formula; system; method; remark; E_rel of OH next to two trapped electrons (charge -1, hydride taken as zero) [eV]
H_i in a-In-Sn-O (In:Sn = 9:1); average over sites; r2SCAN; "a learned potential made the glass; not checked against measurements; some of its traps are shallow in r2SCAN, and may ionise in a larger cell"; -0.18